First-principles data

formula, space group, theory, V/N [Å³ per atom]
AgCo2, P-3m1, PBE, 13.3
tetragonal zinc iron oxide ZnFeO2, P4/mmm, LDA, 9.5